When interstitial oxygen at an asymmetric 86° grain boundary in hexagonal close-packed ruthenium, boundary planes (8 -9 1 5)/(4 -3 -1 -15) (position 2 in the MLIP stability order of 143 sites (most stable = 1), coverage of 0.97 solute atoms per nm²) is calculated with GGA-PBEsol (remark: not checked against measurements), the energy of segregation from the most favorable bulk Ru site (negative for exothermic segregation) is -2.21 eV.